DFT results

[PBEsol on r2SCAN+rVV10 geometries] slab model of the monoclinic HfO2 (100) surface (P21/c, free-standing, 6 cation layers), HF adsorbed on both faces, 2 per 27 Å² on each (remark: not checked against measurements): surface energy per unit area (mean of both faces, relative to the crystal and free HF at 0 K) = -0.8 J m-2, relative energy ΔE taking the bulk m-phase (P21/c) and isolated HF at 0 K as zero = -212.9 meV per cation, total-energy change on adsorption per HF added to the pristine slab (negative if stabilizing) = -2.180 eV
[PBEsol on r2SCAN+rVV10 geometries] slab model of the monoclinic ZrO2 (100) surface (P21/c, free-standing, 6 cation layers), pristine surface (remark: not checked against measurements): surface energy per unit area (mean of both faces) = 1.6 J m-2, ΔE_tot w.r.t. the bulk P21/c phase = 460.1 meV per cation, magnitude of the vacuum-level step across the film = 0.00 eV